At the DFT (r2SCAN) level, V5MoCr4 (P4/mmm) shows a ρ × λ (worst axis) of 25.9 ×10⁻¹⁶ Ω m².